Computed values

bare Ir(111) slab, surface Ir atom (bonded to H and 9 Ir, and to Si of the adsorbate; 0.2 Å above the adsorbate-free surface's top heavy atom) beside the adsorbed product of the step SiH2Cl* → SiH2* + Cl* (earlier: SiH2Cl2 dissociates at its bond to Cl), at a coverage of 0.98/nm² / RPBE ΔSCF on r2SCAN+rVV10 geometries (remark: its lab check passed, but had no case like this; one H had left the Si atom beforehand, which the equation doesn't show; the product may have lower forms) / core-level Ir 4f7/2 binding energy (from the Fermi level, calibrated to one measured line) 60.74 eV / core-level Ir 4f7/2 binding-energy shift (relative to the substrate's own line) -0.07 eV